| Compound | Space group | Case | Theory | Result |
|---|---|---|---|---|
| Co3Al | Fm-3m | (110) surface, 4.0 Å film | HSE06 hybrid DFT | calculated band-gap energy 0.00 eV |
| IrPt2S6 | C2/m | sheet, 2 layers | MS1 | mean density of states in a window of roughly ±0.2 eV centred on EF 0.418 states/eV per atom |